Task: estimate the r2SCAN+rVV10 result for Zn2CdMg3Te6 in Cm.
Answer: mean atomic volume 31.8 Å^3/atom